Computed values

[r²SCAN] monoclinic V2Y2O7 (space group C2/m, no. 12), substitutional Cl impurity at the O site (site 3 of 3), sublattice concentration 1/21: net spin moment of the cell = 7 μB, largest spin moment on one atom = 1.278 μB
[LDA] monoclinic MoMgF5 (space group C2/c, no. 15), neutral Mg antisite on the Mo site, simulation box of 28 atoms (remark: not the ground state): net spin moment of the cell = 8 μB, largest spin moment on one atom = 1.828 μB
[r²SCAN] monoclinic Ti3SiO8 (space group Cm, no. 8), substitutional vanadium impurity at the Ti site (5-fold site), sublattice concentration 1/9: net spin moment of the cell = 1 μB
[r2SCAN+D4] monoclinic Ga2S3 (space group Cc, no. 9), substitutional Sb impurity at the S site (site 1 of 3), sublattice concentration 1/24: net spin moment of the cell = 1 μB, largest spin moment on one atom = 0.311 μB
[r²SCAN] scheelite-type VYO4, substitutional Ag impurity at the Y site, sublattice concentration 1/4: net spin moment of the cell = 2 μB, largest spin moment on one atom = 0.650 μB
[BLYP] monoclinic TaMg2N3 (space group C2/c, no. 15), substitutional Si impurity at the N site (next to 3 Mg and 2 Ta), sublattice concentration 1/24: net spin moment of the cell = 0.999 μB, largest spin moment on one atom = 0.234 μB
[LDA] cubic Mg6SiO8 (space group Fm-3m, no. 225), substitutional Sb impurity at the Mg site, sublattice concentration 1/12 (remark: doubtful): net spin moment of the cell = 0.268 μB, largest spin moment on one atom = 0.062 μB
[MS-B86bl] monoclinic WSrO4 (space group C2/c, no. 15), substitutional K impurity at the Sr site, sublattice concentration 1/4: net spin moment of the cell = 1 μB, largest spin moment on one atom = 0.084 μB
[GGA-PBEsol] Y6ScGaN8 (space group R-3m), neutral Y vacancy (site 3 of 3), 48-atom cell (remark: doubtful: the moment doesn't fit the electron count, so bands are partly filled on this k-mesh): net spin moment of the cell = 1.702 μB, largest spin moment on one atom = 0.247 μB
[AM05] ilmenite-type NbLiO3, substitutional Se impurity at the Li site, sublattice concentration 1/8: net spin moment of the cell = 0.998 μB, largest spin moment on one atom = 0.348 μB
[r²SCAN] monoclinic Bi2Ba4O (space group P2_1/m, no. 11), neutral H at an interstitial site, simulation box of 28 atoms (remark: doubtful): net spin moment of the cell = 0.330 μB, largest spin moment on one atom = 0.078 μB
[r²SCAN] LiMgN (space group F-43m), neutral N vacancy, 48-atom cell (remark: doubtful: the moment doesn't fit the electron count, so bands are partly filled on this k-mesh): net spin moment of the cell = 0.778 μB, largest spin moment on one atom = 0.011 μB
[r²SCAN] trigonal ordered Cd0.5Zn0.5S0.125Se0.875 (space group P3m1, no. 156), neutral F at an interstitial site, simulation box of 48 atoms (remark: doubtful): net spin moment of the cell = 0.219 μB, largest spin moment on one atom = 0.044 μB
[rev-vdW-DF2] 2H-WSe2, substitutional Ru impurity at the W site, sublattice concentration 1/8 (remark: doubtful: the moment doesn't fit the electron count, so bands are partly filled on this k-mesh): net spin moment of the cell = 0.700 μB, largest spin moment on one atom = 0.323 μB
[r2SCAN+D3(BJ)-ATM] rhombohedral ZnGaInO4 (space group R3m, no. 160), substitutional Re impurity at the Ga site, sublattice concentration 1/4: net spin moment of the cell = 3.975 μB
[GGA-PBEsol] rhombohedral In2S3 (space group R-3c, no. 167), substitutional Na impurity at the In site, sublattice concentration 1/12: net spin moment of the cell = 2 μB, largest spin moment on one atom = 0.290 μB
[GGA-PBEsol] cubic Gd2CaO4 (space group Fd-3m, no. 227), substitutional P impurity at the O site, sublattice concentration 1/16: net spin moment of the cell = 57 μB, largest spin moment on one atom = 6.856 μB
[HSE06] rhombohedral NiBa3O4 (space group R-3c, no. 167): net spin moment of the cell = 8 μB, largest spin moment on one atom = 1.516 μB
[GGA-PBEsol] monoclinic Sc2S3 (space group C2/c, no. 15), substitutional P impurity at the S site (site 1 of 2), sublattice concentration 1/30: net spin moment of the cell = 1 μB
[WC] SiS2, substitutional Ga impurity at the Si site in a sheet, 11.1% Ga doping (remark: doubtful): net spin moment of the cell = 0.500 μB, largest spin moment on one atom = 0.031 μB
[TASK] PbN3Br (space group Pnma), C substituting for N (site 3 of 3), 1 in 24: net spin moment of the cell = 0.999 μB, largest spin moment on one atom = 0.431 μB
[PBEsol+SOC] monoclinic In3PAs2 (space group Pm, no. 6), substitutional Fe impurity at the In site (site 3 of 6), 16.7% Fe doping (remark: doubtful: the moment doesn't fit the electron count, so bands are partly filled on this k-mesh): net spin moment of the cell = 3.884 μB, largest spin moment on one atom = 3.080 μB, largest orbital moment on one atom, in size = 0.109 μB
[HSE06] SrNi2ZnF8 (space group Cmmm), H substituting for F (next to 2 Ni and 1 Zn), 1 in 32: net spin moment of the cell = 16 μB, largest spin moment on one atom = 1.805 μB
[GGA-PBEsol] cubic ZnMnIn2F6 (space group Fm-3m, no. 225), substitutional Cd impurity at the Zn site, sublattice concentration 1/4: net spin moment of the cell = 20 μB, largest spin moment on one atom = 4.315 μB